First-principles data

the polar Pca2₁ phase of HfO<sub>2</sub> with 3.12 cat.% Si and 3.12 cat.% Ti (fully relaxed, single Hf<sub>30</sub>SiTiO<sub>64</sub> SQS) was studied in LDA (remark: not checked against measurements), where its a-axis lattice parameter equals 5.189 Å, its b lattice parameter equals 4.954 Å and its lattice constant c equals 4.977 Å.
The etch step (*N)2TiF2 + H2O(g) → (*N)TiF2(OH) + *NH (H2O breaking the Ti-N back bond; once the site has reacted with 1 HF; Ti in place of the reacting Si atom; the site also has a dative bond to *NH2) on β-Si<sub>3</sub>N<sub>4</sub>(0001) slab capped with 6.0 NH<sub>2</sub>/nm² and 6.0 NH/nm² (in-plane cell area of 1.50 nm²) was studied in r2SCAN+rVV10 (remark: not checked against measurements), where its E<sub>ads</sub> of the reactant (negative if bound) equals -0.54 eV and its energy change on forming the product from the separated reactants equals -0.33 eV.
monoclinic (P21/c) ZrO2 with N on 1.56% of the anion sites and F on 1.56% of the anion sites (Zr<sub>32</sub>O<sub>62</sub>NF periodic cell, no epitaxial constraint, relaxed lattice) was studied in LDA (remark: not checked against measurements), where its shortest lattice parameter of the pseudocubic cell equals 5.096 Å, its intermediate pseudocubic lattice parameter equals 5.178 Å and its length of the longest pseudocubic cell edge equals 5.252 Å.
electron ionization of gaseous AlCl₂(NH₂) with neutral loss of AlCl₂ to leave NH₂⁺ and 2 free electrons was studied in B2GP-PLYP-D3(BJ)//ωB97X-D3(BJ) (remark: not checked against measurements), where its thermochemical reaction threshold ΔE(0 K) equals 15.62 eV.
Within ωB97M-V//r2SCAN+rVV10 with a CCSD(T) cluster correction, the reaction O-H* + Si2H6 → O-SiH3* + SiH4 on a-Si<sub>2</sub>N<sub>2</sub>O (NH<sub>2</sub>: 1.7 nm⁻², OH: 3.4 nm⁻², NH: 3.4 nm⁻²) (supercell area of 1.18 nm²) (remark: not checked against measurements; its edge-sharing tetrahedra may be unusually reactive; one patch of a glass that a learned potential made; the slab has a lower form) is found to have an E(adsorbed products) − E(separated reactants) of -1.41 eV, an E(separated products) − E(separated reactants) of -1.15 eV and a desorption energy E<sub>des</sub> of the gas-phase product of 0.27 eV.
Tl substituting for Ga at an intrinsic stacking fault (ISF) on (111) in gallium arsenide (F-43m) (charge state 0) was studied in r2SCAN (VASP), where its ΔV<sub>rel</sub> at a site remote from the fault plane equals 13.1 Å3.
Within ωB97M-V/SMD//B3LYP-D4, the aqueous-phase peracetic acid oxidation of the Ge-Sn bond in a GeH<sub>3</sub>-SnH<sub>3</sub> cluster representing GeSn (concerted oxidation with 3 additional explicit waters, etchant concentration 1 mol L⁻¹) (remark: this method missed its lab check) is found to have a ΔG<sub>RC</sub> relative to isolated reactants (T = 25 °C) of 22.6 kJ/mol and a ΔG<sub>PC</sub> relative to isolated reactants (T = 25 °C) of -347.3 kJ/mol.
the gas-phase reaction ZnH2 + NH3 → ZnH(NH2) + H2 was studied in ωB97M(2)//PBE0-D3(BJ) (remark: not checked against measurements; the barrier from the reactants' complex may be much higher), where its single-step enthalpy barrier at 298 K from separated reactants equals 102.8 kJ/mol.
Pb (single atom) / free-standing pristine 1L 1T-SnS<sub>2</sub> (where the adatom comes to rest) was studied in r2SCAN+rVV10, where its Bader charge on the Pb atom equals 0.99 e and its shortest Pb-S distance equals 2.69 Å.
An O atom (bonded to 2 Ga and 2 Zn; 3.54 Å from the defect) at an O vacancy holding one H (charge +1; as H on metal; the missing O was bonded to 3 Ga; nearest metals Ga at 1.7 Å, Ga at 1.9 Å, Ga at 2.0 Å, Zn at 3.5 Å and Zn at 3.5 Å) in amorphous mixed oxide of indium, gallium and zinc in the atomic proportions 1:3:2 was studied in HSE06 on r2SCAN geometries (remark: such values missed their lab check; a learned potential made the glass; the sign means little, as η is near 1), where its ¹⁷O C_Q equals -3.41 MHz.
Within B3LYP-D4/C-PCM with 12 explicit outer waters, [Zn(NO<sub>3</sub>)<sub>2</sub>(H<sub>2</sub>O)<sub>4</sub>](aq) (octahedral, singlet, ligand bound by 2 O; ligand, in any protonation state: nitrate) is found to have a mean zinc–ligand oxygen bond length of 2.223 Å, a mean Zn–O(water) bond distance of 2.095 Å, a hydrogen-bond number N<sub>HB</sub> (donor: solute, acceptor: outer waters) of 6 and a no. of H-bonds accepted from outer H₂O of 8.
the gas-phase abstraction Cu(iPr-amd) + CH3 → Cu(CH3CH(CH2)NC(CH3)NCH(CH3)CH3) + CH4 (iPr-amd: N,N'-diisopropylacetamidinate) was studied in PW6B95-D3(BJ)//ωB97X-D3(BJ) (remark: the same calculation in ωB97M-V missed its lab check on activation energies), where its ΔH‡(298 K) relative to separated reactants on the doublet surface equals 24.9 kJ/mol.
the aqueous cleavage of the Hf-O bond of Hf(OH)3-OY(OH)2(H2O) (a cluster model of doped or mixed HfO2) by HF (microsolvated by 3 extra waters, 1 mol/L etchant, metal binds the entering ligand first) was studied in ωB97M-V/C-PCM//B3LYP-D4 (remark: this method missed its lab check; the metal has fewer neighbors than in many solids, so may react far more easily than its film; the metal may hold too few waters; ωB97M-V's barriers on metals are below measured ones; forms with a further bridge, which can be much lower, were left out), where its overall free-energy barrier ΔG‡ (25 °C, largest climb from the reactants or any earlier minimum) equals 68.8 kJ/mol and its log10 of the reaction rate per bond in 1/s from the Eyring equation at 25 °C with 1 M etchant equals 0.7.
the oxidation of the Ge–Si bond in the SiGe cluster model GeH<sub>2</sub>(OH)-SiH<sub>3</sub> by HO<sub>2</sub>⁻ in water (extra explicit H2O: 3, etchant: 1 mol/L, reaction type: multistep oxidation) was studied in ωB97M-V/C-PCM//B3LYP-D4 (remark: this method missed its lab check; ωB97M-V's barriers for Ge and SiGe are far above those from measured etch rates), where its overall free-energy barrier ΔG‡ (25 °C, largest climb from the reactants or any earlier minimum) equals 22.6 kJ/mol and its log10 of the reaction rate per bond in 1/s from the Eyring equation at 25 °C with 1 M etchant equals 8.8.
Within CCSD(T)//PBE0-D3(BJ), the gas-phase reaction CH2CHC(O)CHCHCCH → CH2CHCO + CHCHCCH (remark: not checked against measurements) is found to have an enthalpy change for the reaction at 298 K of 406.4 kJ/mol.
Ru_5 on O-terminated TiN(111), O filling every site of the next N layer (before reaction with the surface) was studied in PBEsol (remark: the same calculation in r2SCAN+rVV10 missed its lab check; an idealized termination), where its energy of the heaped or upright form less the flat-lying form equals -1.02 eV.